r²SCAN run on VP2 [P6/mmm] finished: D(E) averaged from about 0.2 eV below to about 0.2 eV above EF = 0.819 states/eV per atom, average Fermi velocity = 4.825 10⁵ m/s
HSE06 run on HfRhNiSn [F-43m] finished: D(E) averaged from about 0.2 eV below to about 0.2 eV above EF = 0.483 states/eV per atom, average Fermi velocity = 4.756 10⁵ m/s, Voigt–Reuss–Hill shear modulus = 39.70 GPa, Young's modulus E in the Hill approximation = 111.0 GPa, c11 = 209.2 GPa, c12 = 167.8 GPa
rVV10 run on GaAlNAs [R3m] finished: D(E) averaged from about 0.2 eV below to about 0.2 eV above EF = 0.121 states/eV per atom
MS-PBEl run on Zr₂MoAu [Fm3̄m, cubic], (001) biaxial strain, ε∥ = +3%, ε⊥ = 0 finished: D(E) averaged from about 0.2 eV below to about 0.2 eV above EF = 0.830 states/eV per atom, average Fermi velocity = 3.883 10⁵ m/s, E_strained − E_unstrained = 32.55 meV/atom, mean biaxial stress (tension positive) = 8.837 GPa
r²SCAN run on BaTa₂P₂ [I4/mmm, tetragonal], in the BaV₂P₂ lattice finished: D(E) averaged from about 0.2 eV below to about 0.2 eV above EF = 0.356 states/eV per atom, polarization-averaged intraband plasma energy = 4.398 eV, intraband plasma energy for polarisation parallel to the basal plane = 5.070 eV, bare c-axis plasma frequency ωp,c = 2.574 eV, ⟨ρλ⟩ (orientational average) = 17.81 10⁻¹⁶ Ω m², basal-plane ρλ = 14.56 10⁻¹⁶ Ω m²
rev-vdW-DF2 run on PdNiAuIn [Pmmm, orthorhombic], -1% isotropic strain within the (001) plane finished: D(E) averaged from about 0.2 eV below to about 0.2 eV above EF = 0.274 states/eV per atom, E_strained − E_unstrained = 2.110 meV/atom, mean biaxial stress (tension positive) = -2.167 GPa
HSE06 run on ordered Sr₀.₅Ca₀.₅Mg₂SiSn [Amm2, orthorhombic], in the SrCaMg₄Ga₂Sn₂ lattice finished: D(E) averaged from about 0.2 eV below to about 0.2 eV above EF = 0.274 states/eV per atom
PBEsol run on CaZnAl [Imma] finished: D(E) averaged from about 0.2 eV below to about 0.2 eV above EF = 0.440 states/eV per atom, Voigt–Reuss–Hill shear modulus = 41.90 GPa, Young's modulus E in the Hill approximation = 101.0 GPa, polarization-averaged intraband plasma energy = 5.298 eV, ⟨ρλ⟩ (orientational average) = 12.63 10⁻¹⁶ Ω m², VRH Poisson's ratio = 0.206
PBEsol run on CaCd₅As₄ [P3̄m1, trigonal] finished: D(E) averaged from about 0.2 eV below to about 0.2 eV above EF = 0.159 states/eV per atom, Voigt–Reuss–Hill shear modulus = 9.49 GPa, Young's modulus E in the Hill approximation = 27.00 GPa, c11 = 91.18 GPa, c12 = 55.88 GPa, c13 = 36.05 GPa
LDA run on CuNiSb [P4/nmm, tetragonal], in the RhNiSb lattice finished: D(E) averaged from about 0.2 eV below to about 0.2 eV above EF = 0.666 states/eV per atom
PBEsol run on IrRh₅Ni₃ [P31m, trigonal], in the Co₅IrNi₃ lattice (remark: doubtful: two programs disagree under PBEsol) finished: D(E) averaged from about 0.2 eV below to about 0.2 eV above EF = 1.264 states/eV per atom
r²SCAN run on BaLa [Cmmm, orthorhombic] finished: D(E) averaged from about 0.2 eV below to about 0.2 eV above EF = 1.891 states/eV per atom, average Fermi velocity = 2.410 10⁵ m/s, polarization-averaged intraband plasma energy = 3.320 eV, ⟨ρλ⟩ (orientational average) = 18.20 10⁻¹⁶ Ω m²
r²SCAN run on YAg₂In₄ [P4/mmm, tetragonal], in the ScAg₂In₄ lattice finished: D(E) averaged from about 0.2 eV below to about 0.2 eV above EF = 0.365 states/eV per atom
HSE06 run on W₂RhNi [Pmm2, orthorhombic] finished: D(E) averaged from about 0.2 eV below to about 0.2 eV above EF = 0.487 states/eV per atom, average Fermi velocity = 5.702 10⁵ m/s
HSEsol run on Ta₃Mo₅ [C2, monoclinic] finished: D(E) averaged from about 0.2 eV below to about 0.2 eV above EF = 0.404 states/eV per atom
HISS run on Hf2TiSi6 [C222] finished: D(E) averaged from about 0.2 eV below to about 0.2 eV above EF = 0.290 states/eV per atom